Simulation summary

Formula  Case  Functional  Remark  Mean initial-state Ti 2p core-level shift (CLS) in binding energy due to the defect for 4 atoms at 2.2 Å from its centre (lower in value of 2 inequivalent sets there) [eV]  Defect-induced initial-state Ti 2p binding-energy shift averaged over 2 atoms 2.2 Å from the defect center (higher-valued of 2 site types at that distance) [eV]  Initial-state contribution to the defect-induced N 1s binding-energy shift ΔEB, averaged over 10 atoms at a distance of 3.0 Å from the defect center [eV]
amorphous Al2O3 sandwiched between TiN(001) electrodes with 5.2 additional O atoms/nm²  O on N's site (4.3 Å into the electrode from the electrode's outer plane; nearest its centre are O at 0.0 Å, Ti at 2.2 Å and Ti at 2.2 Å) in a stack  PBEsol on r2SCAN geometries  atoms' shifts narrowly missed their lab check; one small model of the interface; the stack has a lower, rebuilt form  0.01  0.14  0.06